Calculated properties

Within r2SCAN+U, V₂ThO₆ [C2/m] is found to have a principal EFG component Vzz at the Th site of -20.0 ×10²¹ V/m², a Th quadrupolar asymmetry parameter ηQ of 0.19, a Th NQCC (absolute value) of 1506 MHz, a highest Th NQR frequency of 448 MHz, a principal EFG component Vzz at the V site of 3.14 ×10²¹ V/m² and a V quadrupolar asymmetry parameter ηQ of 0.32.
RhCuRbCl₆ [C2] was studied in r2SCAN+U+rVV10, where its mean Bader effective charge QB of Rb equals 0.89 e, its mean Bader effective charge QB of Cu equals 1.03 e, its mean Bader effective charge QB of Rh equals 1.04 e and its mean Bader effective charge QB of Cl equals -0.49 e.
In₇Cu₄La₃ [C2/m] was studied in r2SCAN, where its Bader volume averaged over La sites equals 23.5 Å^3, its Bader volume averaged over Cu sites equals 18.8 Å^3 and its Bader volume averaged over In sites equals 24.5 Å^3.
NH4AgWS4 [I-4] was studied in r2SCAN+rVV10 shifted to the HSE06 gap, where its ordinary refractive index at 589 nm equals 2.66 and its nc(589 nm) equals 2.73.